Task: estimate the rev-vdW-DF2 result for BaBi2O4 (C2/m, monoclinic).
Answer: average electron effective mass 0.45 m_e

Task: estimate the DFT-r2SCAN result for BeAg2SnTe4 (I-4, tetragonal).
Answer: average electron effective mass 0.23 m_e

Task: estimate the r2SCAN+D3(BJ) result for PdSe6I2 (P-1, triclinic).
Answer: average electron effective mass 0.60 m_e

Q: What does HISS give for a sheet of HfSSe (C2/m, monoclinic) (2 layers thick)?
A: The average electron effective mass is 0.37 m_e.

Task: estimate the DFT-r2SCAN result for AgHg2GaSeS3 (Cm, monoclinic).
Answer: average electron effective mass 0.07 m_e

Q: What does rVV10 give for NiV2F12 (P-1, triclinic) (remark: doubtful)?
A: The average electron effective mass is 6.18 m_e.

Q: What does DFT-r2SCAN give for Ag2Cu2AlInGa2Se4Te4 (C2, monoclinic)?
A: The average electron effective mass is 0.09 m_e.

Q: What does mBJ give for CsGaO2 (C2/m, monoclinic) (remark: doubtful)?
A: The average electron effective mass is 0.43 m_e.

Q: What does r2SCAN+rVV10 give for HfNiGe (F-43m)?
A: The average electron effective mass is 0.65 m_e.

Task: estimate the r2SCAN+D3(BJ) result for Bi4Sb2Se4S2Te3 (P-1).
Answer: average electron effective mass 0.15 m_e

Task: estimate the HISS result for SrMgZn2F8 (Cmmm).
Answer: average electron effective mass 0.54 m_e

Task: estimate the TASK result for a sheet of WMoS3Te (Pm, monoclinic) (1 layer thick).
Answer: average electron effective mass 0.47 m_e